Computed values

Compound	Symmetry	Case	lab value	Theory	Remark	Result
rocksalt AgCl	-	-	band gap = 3.2 eV (298 K)	HSE06@PBE	-	theoretical band gap 2.3 eV
W₃Ag	Cmmm, no. 65	-	-	r2SCAN+rVV10	-	density of states within about 0.2 eV of the Fermi level 0.578 states/eV per atom; mean Fermi velocity 5.529 10⁵ m/s
HfVO₄	P2₁/c, no. 14	-	-	DFT (PBEsol)	-	largest spin moment on one atom 0.987 μB
Li₂Sr₂CTe	Pmn2₁, no. 31	-	-	PET-OMat-S (machine-learned potential)	-	volume 23 Å³ per atom
CuGaSe₂	P6₃/mmc, no. 194	(0001)-plane biaxial strain: -3%	-	DFT (PBEsol)	-	strain normal to the (0001) plane 1.054 %
Ca₂Y₂CAs₂	P-6m2, no. 187	-	-	PET-OMat-S (machine-learned potential)	-	volume 26 Å³ per atom
Pb₂SnS₂Te	Immm, no. 71	(001)-plane biaxial strain: -3%	-	DFT-LDA	-	energy relative to the unstrained cell 17.00 meV/atom; mean in-plane stress, positive in tension -3.534 GPa
WVSi₂	Pmm2, no. 25	-	-	DFT (PBE)	-	longest distance from V to its first shell of neighbours 2.511 Å
Na₁₂Au₂CuAgO₈	Amm2, no. 38	-	-	r2SCAN meta-GGA	-	theoretical smallest direct gap 1.797 eV
Cd₃STe₂	I4/mmm, no. 139	-	-	DFT (PBEsol)	-	volume 25 Å³ per atom
Mg₂PdAl	F-43m, no. 216	-	-	PET-MAD-S 1.6 (machine-learned potential)	-	volume 16 Å³ per atom
HfNiSi₄	R-3m, no. 166	-	-	PET-OMat-S (machine-learned potential)	-	lowest optical phonon at the zone centre (negative if imaginary) 111.3 cm⁻¹
CoBi₂FeO₆	C2/m, no. 12	-	-	PET-OMat-S (machine-learned potential)	-	shear modulus (Hill average) 32.11 GPa; Young's modulus (Hill average) 88.31 GPa
ordered LiGa₀.₅Al₀.₅Ge	R3m, no. 160	-	-	SevenNet-l3i5+D3(BJ) (machine-learned potential)	without LO-TO splitting	highest zone-center phonon 348 cm⁻¹
WTaS₃Se	P3m1, no. 156	-	-	DFT (PBE)	-	theoretical band gap 0.0 eV
Fe₅Co₂PdNi₂	P4/mmm, no. 123	-	-	vdW-DF-cx	-	theoretical band gap 0.0 eV